CuSnO$_2$(100) slab (P4/nmm), 5.7 Å thick layer by PBE => DOS within ~0.2 eV of E$_F$ 0.388 states/eV per atom
ZrTiN$_2$(110) slab (P4/mmm), 8.9 Å thick layer by rVV10 => DOS within ~0.2 eV of E$_F$ 0.530 states/eV per atom
Al$_3$Sn(100) slab (I4/mmm), 4.3 Å thick layer by revPBE+SOC => DOS within ~0.2 eV of E$_F$ 0.437 states/eV per atom
HfZrC2 (R-3m), (11-20) surface, 6.6 Å film by LDA (remark: doubtful) => DOS within ~0.2 eV of E$_F$ 0.238 states/eV per atom
full-Heusler Ni$_2$MnSn(110) slab, 6.3 Å thick layer by r2SCAN => DOS within ~0.2 eV of E$_F$ 0.463 states/eV per atom, spin polarization near the Fermi level -22.26 %, largest local magnetic moment (spin contribution) 4.043 μB
VS$_2$ (P$\bar{3}$m1) by r²SCAN+rVV10 => DOS within ~0.2 eV of E$_F$ 0.734 states/eV per atom, mean Fermi speed 3.077 10⁵ m/s
Nb$_2$CN(11$\bar{2}$0) slab (P3m1), 9.9 Å thick layer by PBE => DOS within ~0.2 eV of E$_F$ 0.563 states/eV per atom
Ti$_2$Mo$_2$CN(100) slab (I$\bar{4}$m2), 4.2 Å thick layer by PBE => DOS within ~0.2 eV of E$_F$ 0.747 states/eV per atom
PtPdSi$_2$(100) slab (Pmn2$_1$), 5.3 Å thick layer by PBE => DOS within ~0.2 eV of E$_F$ 0.391 states/eV per atom
orthorhombic Ti$_3$Sn by r²SCAN+rVV10 => DOS within ~0.2 eV of E$_F$ 0.838 states/eV per atom
Fe$_2$PtPd(110) slab (Pmmm), 4.3 Å thick layer by PBE => DOS within ~0.2 eV of E$_F$ 0.915 states/eV per atom, largest local magnetic moment (spin contribution) 3.002 μB
CuPt-ordered Ga$_2$AsSb (R3m) by r2SCAN (remark: doubtful) => DOS within ~0.2 eV of E$_F$ 0.015 states/eV per atom
VPtSi(110) slab (F$\bar{4}$3m), 8.1 Å thick layer by PBEsol => DOS within ~0.2 eV of E$_F$ 0.810 states/eV per atom, spin polarization near the Fermi level 31.08 %, largest local magnetic moment (spin contribution) 1.673 μB
hcp Re by PBE => DOS within ~0.2 eV of E$_F$ 0.787 states/eV per atom
HfTi3 (Imm2), (100) surface, 7.5 Å film by PBEsol => DOS within ~0.2 eV of E$_F$ 1.150 states/eV per atom
CrAs(100) slab (Pnma), 8.4 Å thick layer by LDA (remark: doubtful: the cells may differ in a second way, such as a distortion that only some of them made, so their differences needn't come from the stated change) => DOS within ~0.2 eV of E$_F$ 0.645 states/eV per atom, spin polarization near the Fermi level 44.85 %, largest local magnetic moment (spin contribution) 3.293 μB
Ni$_2$SbTe$_2$ (P6$_3$/mmc), two-dimensional crystal, number of layers: 3 by LDA => DOS within ~0.2 eV of E$_F$ 0.535 states/eV per atom
delta-Al$_3$Ni$_2$(0001) slab, 19.6 Å thick layer by PW91 => DOS within ~0.2 eV of E$_F$ 0.261 states/eV per atom
FeB-type YNi (Pnma), (010) surface, 8.1 Å film by PBEsol => DOS within ~0.2 eV of E$_F$ 0.749 states/eV per atom
orthorhombic PtSi(001) slab (Pnma), 11.8 Å thick layer by PW91 => DOS within ~0.2 eV of E$_F$ 0.279 states/eV per atom
Ag$_2$InSn, (010) surface slab, around 10 Å in thickness, indices relative to the ordered structure's axes, outermost In exchanged for Al by r2SCAN (remark: doubtful) => DOS within ~0.2 eV of E$_F$ 0.382 states/eV per atom
Cu$_2$HgZn(110) slab (Pmmm), 8.6 Å thick layer by PBE => DOS within ~0.2 eV of E$_F$ 0.342 states/eV per atom
CoPtGeSi (Pmn21), (100) surface, 5.2 Å film by PBEsol => DOS within ~0.2 eV of E$_F$ 0.616 states/eV per atom
Ta$_3$Ge$_4$Si$_2$ (C222) by LDA => DOS within ~0.2 eV of E$_F$ 0.382 states/eV per atom
MoAsI (R3m), sheet, 2 layers by LDA => DOS within ~0.2 eV of E$_F$ 0.576 states/eV per atom
NbSe$_2$ (P6$_3$/mmc), two-dimensional crystal, number of layers: 2 by PBE+D3(BJ) => DOS within ~0.2 eV of E$_F$ 0.748 states/eV per atom
SnCu, (10$\bar{1}$0) surface slab, around 7 angstroms thick, outermost tin swapped out for aluminum by PBEsol => DOS within ~0.2 eV of E$_F$ 0.438 states/eV per atom
AuSe (C2/m) by PBEsol => DOS within ~0.2 eV of E$_F$ 0.177 states/eV per atom, mean Fermi speed 5.264 10⁵ m/s
Si$_2$CGe (R3m) by LDA => DOS within ~0.2 eV of E$_F$ 0.193 states/eV per atom
L10 AuCu(110) slab (P4/mmm), 12.1 Å thick layer by RPBE (remark: doubtful) => DOS within ~0.2 eV of E$_F$ 0.241 states/eV per atom
IrO2 (Pa-3), (110) surface, 5.2 Å film by PBE (remark: doubtful: the cells may differ in a second way, such as a distortion that only some of them made, so their differences needn't come from the stated change) => DOS within ~0.2 eV of E$_F$ 0.412 states/eV per atom
SbNbS$_4$ (P2/m), two-dimensional crystal, number of layers: 3 by LDA => DOS within ~0.2 eV of E$_F$ 0.176 states/eV per atom